Calculated properties

1. a-SiO2 slab with 4.1 surface OH per nm², reaction O-H* + Ru(tmm)(CO)3 → O-Ru(CO)3(tmm·H)* (Ru(tmm)(CO)3 = tricarbonyl(trimethylenemethane)ruthenium) at a full inhibitor layer of (dimethylamino)trimethylsilane (bound by SiMe3(NMe2) + H* → SiC3H9* + C2H7N; 2.8 per nm²), less one molecule per cell,, slab cell with a surface area of 1.45 nm²: r²SCAN+rVV10 (remark: one patch of a glass that a learned potential made; the slab has a lower form) Bader charge of the reacting O atom at the transition state -1.51 e, Bader charge of the reacting H atom at the transition state 0.25 e, Bader charge of the reacting Ru atom at the transition state 0.97 e, Bader charge of the reacting C atom at the transition state -0.18 e
2. amorphous Al2O3 with 7.2 OH per nm², reaction Mo(CO)6 → Mo(CO)5* + CO at a full inhibitor layer of trichloro(propyl)silane (bound by Si(nPr)Cl3 + H* → SiC3H7Cl2* + HCl; 2.7 per nm²), less one molecule per cell,, 1.11 nm² cell: r²SCAN+rVV10 (remark: an unconfirmed saddle; one patch of a glass that a learned potential made; the slab has a lower form) Bader charge of the reacting O atom at the transition state -1.42 e, Bader charge of the reacting Mo atom at the transition state 1.45 e, Bader charge of the reacting C atom at the transition state 1.13 e
3. a-HfO2 slab with 6.7 surface OH per nm², reaction O-[C4H12NSi]* + HfCp(NMe2)3 → O-Hf(C5H5)(NMe2)2* + [C4H12NSi]NMe2 (HfCp(NMe2)3 = (cyclopentadienyl)tris(dimethylamido)hafnium) at a full inhibitor layer of bis(dimethylamino)dimethylsilane (bound by SiMe2(NMe2)2 + H* → SiC4H12N* + C2H7N; 1.7 per nm²), slab cell with a surface area of 1.19 nm²: r²SCAN+rVV10 (remark: an unconfirmed saddle; one patch of a glass that a learned potential made; other bonds change too) Bader charge of the reacting O atom at the transition state -1.57 e, Bader charge of the reacting Si atom at the transition state 3.02 e, Bader charge of the reacting Hf atom at the transition state 2.40 e, Bader charge of the reacting N atom at the transition state -1.21 e
4. a-TiO2 slab with 4.1 surface OH per nm², reaction O-H* + Ru(tmm)(CO)3 → O-Ru(CO)3(tmm·H)* (Ru(tmm)(CO)3 = tricarbonyl(trimethylenemethane)ruthenium) at a full inhibitor layer of butanethiol (bound by BuSH + OH* → C4H9S* + H2O; 2.7 per nm²), slab cell with a surface area of 1.46 nm²: r²SCAN+rVV10 (remark: a surface atom is drawn up, over an unknown barrier; an unconfirmed saddle; one patch of a glass that a learned potential made) Bader charge of the reacting O atom at the transition state -1.20 e, Bader charge of the reacting H atom at the transition state 0.59 e, Bader charge of the reacting Ru atom at the transition state 0.95 e, Bader charge of the reacting C atom at the transition state -0.16 e